cubic Y2O3 in Ia-3, interstitial O, net spin 1 μB at charge -1 and 0 μB at charge -2 / HSE06 + one-dimensional multiphonon theory (remark: one charge is never the lowest (negative U); the host also self-traps holes; from an extrapolated curve; near or past the s-wave limit, so it only shows fast capture; depends on where the coupling is taken; such values missed their lab check badly, and real capture can be far faster) / hole capture cross section by direct multiphonon emission at room temperature for the defect in charge state -2: 2e-13 cm² / hole capture cross section by direct multiphonon emission at 150 K for the defect in charge state -2: 3e-13 cm² / hole capture cross section by direct multiphonon emission at 450 K for the defect in charge state -2: 1.7e-13 cm² / hole capture coefficient C_p at room temperature by direct multiphonon capture, initial charge state -2: 1.4e-06 cm³/s / E_a(σ_p) near 300 K, q = -2 before capture: -0.01 eV
corundum (Al2O3), H–Ga complex (H_{i}–Ga_{Al}), net spin 1 μB at charge 0 and 0 μB at charge -1 / r²SCAN + one-dimensional multiphonon theory with HSE06 coupling (remark: one charge is never the lowest (negative U); other routes probably dominate; such values missed their lab check badly, and real capture can be far faster) / hole capture cross section by direct multiphonon emission at room temperature for the defect in charge state -1: 5.6e-19 cm²
rutile TiO2 in P42/mnm, vacancy of Ti, net spin 1 μB at charge -1 and 0 μB at charge -2, in a metastable form at charge -2 / HSE06 + one-dimensional multiphonon theory (remark: one charge is never the lowest (negative U); depends on the cell's size; the host also self-traps holes; from an extrapolated curve; near or past the s-wave limit, so it only shows fast capture; such values missed their lab check badly, and real capture can be far faster) / hole capture cross section by direct multiphonon emission at room temperature for the defect in charge state -2: 1.9e-14 cm² / hole capture cross section by direct multiphonon emission at 150 K for the defect in charge state -2: 3.4e-14 cm² / hole capture cross section by direct multiphonon emission at 450 K for the defect in charge state -2: 1.3e-14 cm² / hole capture coefficient C_p at room temperature by direct multiphonon capture, initial charge state -2: 1.4e-07 cm³/s / E_a(σ_p) near 300 K, q = -2 before capture: -0.02 eV
monoclinic HfO2 in No. 14, vacancy–C complex (Vac_{O}–C_{O}), on the O site with 4 Hf neighbours at a mean 2.20 Å and the O site with 4 Hf neighbours at a mean 2.20 Å, net spin 1 μB at charge -1 and 0 μB at charge -2, in a metastable form at charge -1 / HISS + one-dimensional multiphonon theory with HSE06 coupling (remark: such values missed their lab check badly, and real capture can be far faster) / electron capture cross-section σ_n at room temperature via direct multiphonon emission, defect charge q = -1 before capture: 1.2e-17 cm²